At the hybrid DFT (HSE06) level, trigonal AuNiPdSn2 in P3m1 ((10-10)-plane biaxial strain: -0.5%) shows a theoretical band gap of 0.00 eV.

According to hybrid DFT (HSE06), monoclinic FOSr in C2/m has a theoretical band gap of 5.43 eV.

According to mBEEF, tetragonal Ca2YZn in P4mm has an electronic DOS in a window of about ±0.2 eV centered on the Fermi energy of 0.993 states/eV per atom and a ⟨v_F⟩ of 2.401 10⁵ m/s.

At the hybrid DFT (HSE06) level, orthorhombic AuBa4CuMg2Sn4 in Imm2 shows an electronic DOS in a window of about ±0.4 eV centered on the Fermi energy of 0.602 states/eV per atom.

According to hybrid DFT (HSE06), monoclinic ordered GeS0.2Se0.2Te0.6 in Cm has a theoretical E_g (direct) of 0.995 eV.

According to HISS, tetragonal AsBaCu2P in I4mm (at the lattice parameters of BaRh2AsP) has a theoretical band gap of 0.00 eV.

At the hybrid DFT (HSE06) level, trigonal Br6InRbZn in P312 shows a theoretical band gap of 3.91 eV.

According to DFT (PBEsol), tetragonal AgAlS4Zn2 in I-42m has a Debye temperature from elastic constants of 322.4 K.

At the r²SCAN+D3(BJ) level, orthorhombic BrCl3Cs2I2Sn in Fmm2 ((100)-plane biaxial strain: +3%) shows an energy difference ΔE with respect to the unstrained lattice of 2.690 meV/atom and an avg. in-plane stress (+ = tension) of 0.385 GPa.

According to hybrid DFT (HSE06), rhombohedral ordered RbBr0.5I0.5 in R-3m has a lowest optical phonon frequency at Γ (imaginary shown as negative) of 53.20 1/cm.

According to DFT (PBEsol), AcLuO2Se in C2/m has a bulk elastic modulus of 102 GPa.

According to DFT (PBEsol), gamma-N4Si3 in Fd-3m ((111)-plane biaxial strain: +3%) has an energy difference ΔE with respect to the unstrained lattice of 35.42 meV/atom and an avg. in-plane stress (+ = tension) of 21.48 GPa.

According to r²SCAN+SOC, Cu2Ag in P4/nmm (on the lattice of Cu2Sn) has an electronic DOS in a window of about ±0.2 eV centered on the Fermi energy of 0.272 states/eV per atom.

In the lab, BeO (P63mc) shows a band gap of 10.6 eV. According to r²SCAN+D4, cubic BeO in Pm-3n has a theoretical band gap of 5.79 eV.

According to hybrid DFT (HSE06), tetragonal InPd4SnZn2 in P4/mmm has a volume per atom of 16.0 Å^3/atom.

At the PET-OMat-S (machine-learned potential) level, tetragonal BaCu2O2 in I4_1/amd (under +1.5% shear between [100] and [001]) (remark: without LO-TO splitting) shows a highest optical phonon frequency at Γ of 594 1/cm.